* orthorhombic ZnHg₃CdSe₅ (space group Imm2), at 8 GPa: B3PW91 calculated smallest direct gap 1.014 eV
* ZrSnPtSe6 (space group Cm): DD-r²SCANH+SOC calculated smallest direct gap 1.488 eV
* orthorhombic VNa₃S₂Se₂ (space group Fmm2): HSE06 hybrid DFT calculated smallest direct gap 1.669 eV
* Mg2PbSiP4 (space group I-4): HISS calculated smallest direct gap 2.488 eV, hole mass (harmonic mean over directions) 0.361 m_e
* gahnite (Al₂ZnO₄): HSE06 hybrid DFT calculated smallest direct gap 5.979 eV
* rhombohedral KClF₆ (space group R-3): RS-DDH calculated smallest direct gap 6.344 eV
* cubic Al₄N₃P (space group P-43m): r2SCAN meta-GGA (remark: doubtful: the gap is so narrow that the bands may be crossed or inverted) calculated smallest direct gap 0.228 eV
* CsNaTeBr4Cl2 (space group C2): HLE16 calculated smallest direct gap 3.008 eV
* tetragonal Li₂Rb₂SeTe (space group P4mm): HSE06 hybrid DFT calculated smallest direct gap 3.109 eV
* rhombohedral LiK₂As (space group R3m): HSE06 hybrid DFT calculated smallest direct gap 0.669 eV, hole mass (harmonic mean over directions) 0.407 m_e
* orthorhombic In₂RuFeSc₂ (space group Amm2), +2.4% uniaxial strain along [100]: HSE06 hybrid DFT calculated smallest direct gap 0.856 eV, energy relative to the unstrained cell 5.705 meV/atom, uniaxial stress, positive in tension 4.276 GPa
* monoclinic SnHfO₄ (space group C2/m): BEEF-vdW calculated smallest direct gap 2.542 eV